Task: estimate the HSE06 on r²SCAN geometries result for an O atom (bonded to 1 In and 3 Zn; 3.32 Å from the defect) at an O vacancy holding two H (charge 0; as two H on metals; the missing O was bonded to 2 In and 2 Zn; nearest metals Zn at 2.1 Å, Zn at 2.1 Å, In at 2.2 Å, In at 2.8 Å and Zn at 3.2 Å) in a-InZnO (In:Zn = 1:5) (remark: such values missed their lab check; a learned potential made the glass).
Answer: nuclear quadrupole coupling constant C_Q of ¹⁷O 1.46 MHz

Task: estimate the rev-vdW-DF2//r²SCAN+rVV10 result for the etch step (*Ge)2(*GeH)Ge(NH2) + H2O(g) → (*Ge)2Ge(NH2)(OH) + *GeH2 (H2O breaking the Ge-Ge dimer bond) on Ge(100)-(2×1):H with one H per dimer atom (1.28 nm² supercell) (remark: r2SCAN+rVV10 missed its lab check on barriers).
Answer: activation energy E<sub>a</sub> with respect to the adsorbed reactant state 1.11 eV, E<sub>TS</sub> (relative to separated reactants) 0.70 eV and back-reaction barrier 0.74 eV

Task: estimate the ωB97X-D3(BJ) result for gaseous NbPhCl4⁺ (doublet, cation of: tetrachloro(phenyl)niobium).
Answer: distance from central Nb to ligand C 2.170 Å, center-to-ligand d<sub>min</sub>(Nb–Cl) 2.216 Å, largest Nb–Cl separation between centre and ligand 2.330 Å, smallest angle between Nb–C and Nb–Cl bonds at the same Nb atom 66 deg, largest carbon–niobium–chlorine bond angle 121 deg and smallest angle subtended at niobium by two bonded chlorine atoms 97 deg

Task: estimate the RPBE//rev-vdW-DF2 result for the reaction 7/2 [Al(N(CH3)2)3]2(g) + ZrBr4(g) → ZrAl3(s) + 4 Al(N(CH3)2)2Br(g) + 13 CH3NCH2(g) + 13/2 H2(g) (remark: this method missed its lab check, putting depositions too far uphill).
Answer: ZPE-uncorrected reaction energy (electronic energies only) 17.35 eV, reaction free energy ΔG(T = 200 °C, p<sub>i</sub> = 1 bar for each gas) 0.18 eV, reaction free energy ΔG(T = 300 °C, p<sub>i</sub> = 1 bar for each gas) -2.87 eV and reaction free energy ΔG(T = 400 °C, p<sub>i</sub> = 1 bar for each gas) -5.94 eV

Task: estimate the HSE06 result for substitutional zirconium on the aluminum site next to substitutional yttrium on the aluminum site in α-Al<sub>2</sub>O<sub>3</sub> (charge 0, spin 1/2, about C3 symmetry, nucleus: O with 4 Al at 1.86 to 1.99 Å, 3.39 Å from the atom with the most spin, mean of 3 alike).
Answer: principal component of A(¹⁷O) with the smallest absolute value -1.93 MHz, principal component of A(¹⁷O) with the second-largest magnitude -1.98 MHz, largest-magnitude principal value of the ¹⁷O hyperfine tensor -3.54 MHz and core contribution to the ¹⁷O Fermi contact term 0.20 MHz

Task: estimate the LAK on r²SCAN geometries result for a Zn atom (bonded to 4 O; 3.95 Å from the defect) at interstitial H (charge -1; as H on metal; nearest metals In at 1.8 Å, In at 2.8 Å, Zn at 2.9 Å, Ga at 3.2 Å and In at 3.2 Å) in amorphous phase of In-Ga-Zn-O with 10:1:1 cation stoichiometry (remark: such values missed their lab check; a learned potential made the glass; usually not the lowest form at this charge; includes a lasting rearrangement of the glass).
Answer: ⁶⁷Zn NQCC (C_Q) 22.0 MHz

Q: What does r²SCAN+rVV10 give for the reaction Cu(acac)2 → Cu(acac)* + acac* (dissociative adsorption) on bare Pt(111) (1.07 nm² cell) (remark: this method missed its lab check on barriers; a higher saddle may lie on the way; crowded by its periodic images; its electronic state is in doubt; the saddle covers only a later part of the step)?
A: The energy barrier measured from the adsorbed state is 0.74 eV and the TS energy vs. separated reactants is -2.24 eV.

Task: estimate the PBEsol on r²SCAN+rVV10 geometries result for a free-standing (101) film of 4 cation layers cut from polar orthorhombic (Pca21) ZrO2 (polar axis c, with 1 × (OH⁻ added on the positive face and H⁺ added on the negative face) per 37 Å² cell) (remark: not checked against measurements; the bare film is only metastable).
Answer: E<sub>ads</sub> per charge pair put on the faces of the bare film by taking up H<sub>2</sub>O (negative if favourable) -2.308 eV

Task: estimate the rev-vdW-DF2 result for CH<sub>3</sub> on the (110) surface of molybdenum precovered with 1.7 C<sub>6</sub>H<sub>6</sub> species per nm² (1.75 nm² surface supercell) (remark: this method missed its lab check on clean surfaces; the clean surface's cell may differ in width).
Answer: change in adsorption energy relative to the clean surface (positive = weaker binding) 0.08 eV

Q: What does r²SCAN ΔSCF on r²SCAN+rVV10 geometries give for a C atom (in C11H24N3Zr; bonded to H and 2 C; one of 4 alike) of reacted ZrCp(NMe2)3 (turned into C11H24N3Zr (with H from the slab, on Hf and O)) on OH-terminated m-HfO<sub>2</sub>(001) (7.6 bridging OH nm⁻²) (0.95 nm⁻² coverage) (remark: not checked against measurements; other products may be lower)?
A: The core-level C 1s binding-energy shift relative to C bonded to H, 2 C and Zr in gaseous ZrCp(NMe2)3 is -1.26 eV, the initial-state part of the C 1s shift (relative to C bonded to H, 2 C and Zr in gaseous ZrCp(NMe2)3) is -0.11 eV and the final-state (screening) part of the C 1s shift (relative to C bonded to H, 2 C and Zr in gaseous ZrCp(NMe2)3) is -1.15 eV.

Q: What does PBE0-D3(BJ)/SMD//B3LYP-D4 with 12 explicit outer waters give for the aqueous equilibrium [TiO(C2H3O2)2(H2O)2] ⇌ [Ti(C2H3O2)2(OH)3]⁻ + H⁺ (ligand, in any protonation state: acetate) (remark: the same calculation in ωB97M-V/SMD missed its lab check; the method's mean absolute error on like measurements is 2.2 log units)?
A: The acid dissociation exponent at 25 °C is 2.3.

Task: estimate the r²SCAN+rVV10 result for the (100) surface of Si<sub>0.5</sub>Ge<sub>0.5</sub>, reconstructed p(2×2) with buckled dimers and initially bare, after adsorbing 19.6 O per square nanometre (surface unit cell of 1.23 nm²) (remark: a rebuilt layer, which a real surface needn't reach; one random arrangement of the alloy).
Answer: ⟨q<sub>Bader</sub>⟩ before modification, surface Ge sites taking up 1 added O -0.13 e, mean atoms-in-molecules (AIM) Bader charge after the modification for surface Ge having 1 added O in its coordination shell 0.63 e, d<sub>bb</sub>(Ge–Ge), mean over intact back bonds, before modification, surface Ge bonded to 1 added O 2.499 Å and final mean length of surviving Ge–Ge back bonds at surface Ge coordinated by 1 added O 2.476 Å

Task: estimate the r2SCAN result for an O vacancy with added H and NH2 near the interface of SiO2 on Si(001) (model 2) (0.8 Å into the Si from interface 1) (remark: one site in one model; shallow levels aren't counted; a lower structure may be missing).
Answer: charge state stable for all Fermi levels in the Si band gap 0.00 e

Q: What does HSE06 ΔSCF on r²SCAN+rVV10 geometries give for a Co atom (in C2CoNO3; bonded to N and 2 C, and to O of the surface) of the adsorbed product of the step Co(CO)3(NO) → Co(CO)2(NO)* + CO on (101) face of alpha-cristobalite SiO<sub>2</sub> carrying 4.9 hydroxyls per square nanometre as single silanols (0.61 nm⁻² coverage) (remark: its lab check passed, but had no case like this; its calibration, in a metal, may not carry over; the product may have lower forms; less sure for a transition metal in a compound)?
A: The Co 2p3/2 core ionization energy (relative to the vacuum level of the surface with no adsorbate, calibrated using one experimental peak) is 786.26 eV.

Q: What does r²SCAN + harmonic transition-state theory give for N<sub>i</sub> diffusion in CoSi (P2<sub>1</sub>3) (remark: not checked against measurements)?
A: The log10 of the diffusion coefficient in m²/s at 100 °C is -21.0, the log10 of the diffusion coefficient in m²/s at 400 °C is -14.7, the log10 of the diffusion coefficient in m²/s at 800 °C is -11.7, the diffusion activation energy Q (from the slope of the Arrhenius plot at 400 °C) is 1.06 eV and the log10 D<sub>0</sub> (D<sub>0</sub> in m²/s, T = 400 °C) is -6.8.

Task: estimate the r²SCAN ΔSCF result for an O atom (neighbours Zn at 1.96 Å (which has 4 O), Zn at 1.99 Å (3 O), Zn at 2.05 Å (4 O), In at 2.08 Å (6 O); 2.52 Å from the defect) at an O vacancy with one H 2.1 Å away (charge -1; as H on metal; the missing O was bonded to 2 Ga and 1 Zn; the metals nearest to the vacant site are Ga at 1.4 Å, Ga at 1.4 Å, Zn at 2.1 Å, In at 3.1 Å and Zn at 3.1 Å) in amorphous In-Ga-Zn oxide (In:Ga:Zn = 1:1:2) (remark: not checked against measurements; a learned potential made the glass; metals trap two of the electrons, and in HSE06 such forms are almost never as stable as charge +1; without the cell's charged background, about 0.2 eV higher per unit of positive charge).
Answer: O 1s core-level binding energy shift relative to the O average in the defect-free film -0.98 eV

Q: What does r²SCAN+rVV10 give for the etch step (*O)(*Si)(*SiF)SiF + F(g) → (*O)(*Si)SiF2 + *SiF• (F• breaking the Si-Si dimer bond; O inserted in one of its back bonds) on Si(100)-(2×1), with one F on each dimer atom (1.18 nm² cell)?
A: The reaction ZPE change, ΔZPE_rxn (product minus separated reactants) is 0.06 eV.

Q: What does HISS give for oxygen interstitial near the interface between monoclinic HfO<sub>2</sub>(001) and amorphous SiO<sub>2</sub> (0.1 Å into the amorphous SiO2 from interface 2, bonded to 2 Si at charge 0, bonded to 2 Si at charge -2, Fermi level at the VBM of monoclinic HfO2, against O2 molecules) (remark: one site in one model; the defect moves or rebonds away from this site; its depth differs with its charge; not checked against measurements)?
A: The formation energy, charge state -1 is 4.39 eV.

Q: What does CCSD(T)//ωB97X-D3(BJ) give for the gas-phase dissociation TaF5(NH3) → TaF4(NH3) + F (remark: not checked against measurements)?
A: The D_0 is 6.36 eV.

Task: estimate the r²SCAN+rVV10 result for an intact Si-O bond near the HfO<sub>2</sub>/SiO<sub>2</sub>/Si(110) interface (1.0 Å into the amorphous SiO2 from interface 1, the upper (110) face of Si against SiO2, total charge 0, reaction: among the atoms of Si-O + HF, a step that breaks O-H and F-H and forms O-H, Si-F, O-Hf and Si-F) (remark: one path at one site in one model; a more direct path may be much lower; not checked against measurements).
Answer: transition-state energy relative to the isolated neutral site and gas-phase HF 0.59 eV

Q: What does optB86b-vdW on r²SCAN geometries give for molybdenum diffusion by exchange with a vacancy in Au (Fm-3m) (Au-site substitutional–vacancy pair, vacancy also on the Au site) (remark: not checked against measurements)?
A: The migration barrier in all three dimensions is 1.44 eV, the highest saddle-point energy for solute jumps, relative to the most stable solute–vacancy pair is 1.44 eV and the binding energy of the solute–vacancy pair (positive values mean binding) is 0.03 eV.

Task: estimate the optB86b-vdW on r²SCAN geometries result for substitutional chromium on the iridium site in IrO<sub>2</sub> (P4<sub>2</sub>/mnm) (element-rich limits at μ<sub>i</sub> = μ<sub>i</sub>(pure element) or where a vacancy formation energy reaches zero, other compounds neglected) (remark: not checked against measurements).
Answer: Cr impurity formation energy in the Ir-rich limit, referenced to bulk Cr -3.36 eV and Cr impurity formation energy in the O-rich limit, referenced to bulk Cr -6.20 eV

Task: estimate the TASK on r²SCAN geometries result for Zn<sub>2</sub>SnO<sub>4</sub> (P<sub>4122</sub>) with a 3.12% Ga fraction on the Zn sublattice (7.7×10²⁰ cm⁻³) (neutral dopant in a periodic supercell, site coordinated by 6 O, undoped r2SCAN lattice parameters, site symmetry 2, without SOC) (remark: the same calculation in HSE06 missed its lab check; another form is close in energy, and other methods may prefer it).
Answer: calculated ΔE<sub>g</sub> (undoped host, same electron density, jellium background) -0.028 eV, increase in the absorption threshold energy on adding the same number of electrons to the undoped host in jellium 0.858 eV, optical mass m<sub>opt</sub> with the donors replaced by host atoms and jellium at the same free-electron count 0.414 m0 and unscreened plasma energy ħω_p of the undoped host at the same electron density in jellium 1.60 eV

Q: What does r2SCAN give for substitutional iridium on the aluminum site in wurtzite AlN (P6<sub>3</sub>mc) (spin-polarized, total moment 3 μB at charge state -1 and 2 μB at charge state -2) (remark: such values missed their lab check)?
A: The PL FWHM (0 K, hole capture, initial charge -2) is 0.44 eV.

Task: estimate the PBEsol result for polar orthorhombic Hf<sub>0.5</sub>Zr<sub>0.5</sub>O<sub>2</sub> (space group Pca2_1) with 6.25% of the cations replaced by La and 3.12% by W (0 GPa, Zr<sub>15</sub>Hf<sub>14</sub>La<sub>2</sub>WO<sub>64</sub> quasirandom supercell, single configuration) (remark: not checked against measurements).
Answer: Hill bulk modulus, B<sub>H</sub> 196 GPa and shear modulus (Voigt–Reuss–Hill average) 97 GPa

Q: What does DD-PBE0 on HSE06 geometries give for substitutional potassium on the gallium site in wurtzite GaN (charge +1, spin 3/2, about Cs symmetry, nucleus: Ga with 4 N at 1.95 Å, 2.79 Å from the atom with the most spin) (remark: a state with opposed spins is lower; the ground state is unsure; the isotropic part lacks core polarization)?
A: The A<sub>iso</sub>(⁶⁹Ga) is -2.81 MHz and the dipolar hyperfine coupling T(⁶⁹Ga) (A∥ = A<sub>iso</sub> + 2T) is 0.13 MHz.

Q: What does RPBE give for Cu diffusion along the Σ7 (21-30)[0001] symmetric tilt grain boundary in hcp Ru (remark: the same calculation in r2SCAN missed its lab check)?
A: The energy of substitutional Cu above the most favourable Cu configuration there is 0.00 eV, the relative stability of the Cu_Ru–V_Ru pair (energy above the most stable Cu state there) is 0.73 eV and the excess energy of interstitial or interstitialcy Cu over the most favorable Cu state there is 0.89 eV.

Q: What does HSE06 on r²SCAN geometries give for an O atom (bonded to 2 In and 1 Ga; 2.51 Å from the defect) at an O vacancy (charge +2; the missing O was bonded to 3 In and 1 Ga; nearest metals In at 2.4 Å, In at 2.4 Å, In at 2.5 Å, Ga at 2.6 Å and Ga at 2.6 Å) in amorphous phase of In-Ga-Zn-O with 2:3:1 cation stoichiometry (remark: such values missed their lab check; a learned potential made the glass; includes a lasting rearrangement of the glass)?
A: The nuclear quadrupole coupling constant C_Q of ¹⁷O is 5.22 MHz.

Task: estimate the ωB97M-V//ωB97X-D3(BJ) result for gaseous Co(CO)2(NO)(NH3) (name: amminedicarbonyl(nitrosyl)cobalt) (remark: spin-contaminated).
Answer: Co 3d character of the added electron's orbital in the dissociated anion 87 %, Co 4s character of the added electron's orbital in the dissociated anion 11 % and r<sub>rms</sub> of the excess-electron orbital (fragmented anion) 1.0 Å

Task: estimate the PBEsol result for polar orthorhombic ZrO<sub>2</sub> (space group Pca2_1) with 3.12% of the cations replaced by Si and 3.12% by Sn (fully relaxed, one Zr<sub>30</sub>SiSnO<sub>64</sub> SQS, uniform shift-across (SA) switching path through Pbcm, O passing through the cation planes) (remark: not checked against measurements).
Answer: polarisation switching barrier 149.5 meV per formula unit, ΔE(reversed − initial), same dopant site occupancy 1.8 meV per formula unit and P<sub>s</sub> along c (ΔP/2) 78.3 μC cm⁻²

Q: What does r²SCAN+rVV10 give for layered hexagonal phase of GaN containing strontium at 16.7% and tin at 16.7% of the cation sites, constrained to stay flat (0 GPa, Ga<sub>32</sub>Sr<sub>8</sub>Sn<sub>8</sub>N<sub>48</sub> quasirandom supercell, single configuration)?
A: The Q<sub>Bader</sub>(Ga), mean is 1.62 e, the Q<sub>Bader</sub>(Sr), mean is 1.44 e, the Q<sub>Bader</sub>(Sn), mean is 2.04 e and the Q<sub>Bader</sub>(N), mean is -1.66 e.

Task: estimate the PBEsol on r²SCAN geometries result for Mn dissolved in HfC (Fm-3m) (element-rich limits at μ<sub>i</sub> = μ<sub>i</sub>(pure element) or where a vacancy formation energy reaches zero, other compounds neglected) (remark: the same calculation in r2SCAN missed its lab check).
Answer: activation energy for C-vacancy-mediated diffusion at equilibrium under Hf-rich conditions, referenced to the most stable site 4.27 eV and activation energy for C-vacancy-mediated diffusion at equilibrium under C-rich conditions, referenced to the most stable site 7.92 eV